First-principles data

formula	space group	case	method	remark	result
hexagonal K₂HfMo₃Se₆S₂	P6̄m2	-	r²SCAN+rVV10	-	density 5.31 g/cm³; cohesive energy 4.57 eV/atom
tetragonal MnScN	P4/nmm	neutral nitrogen vacancy defect, N-rich	DFT-r2SCAN	-	formation energy 4.2 eV
orthorhombic Al₁₂Hf₃₅N₂₅	Amm2	-	DFT-r2SCAN	the magnetic order is undecided	largest atomic moment 0.06 μB; magnetisation 0.01 T; size of the spin polarisation at Fermi level 12 %
monoclinic Rb₃Cr₇O₁₂	C2/m	-	DFT-r2SCAN	-	formation energy -2.3 eV/atom
hP12-tungsten diboride(101̄1) slab	P6₃/mmc	-	DFT-r2SCAN	-	surface energy 2.7 J/m2
Te17Se12	P1	-	a fit to the RPA's screening (on r²SCAN's bands)	-	inverse range of the screening 1.12 Å⁻¹
monoclinic CsMo₆O₁₆F₅	C2	-	HSE06+D3	-	calculated least direct gap 3.87 eV; calculated band gap with spin-orbit coupling 3.83 eV; density 4.11 g/cm³; energy above competing phases 81 meV/atom
matlockite-type neodymium oxychloride(001) slab	-	sites: 1	RPA, on RPBE's structures	-	adsorption energy of H2O in the RPA -0.76 eV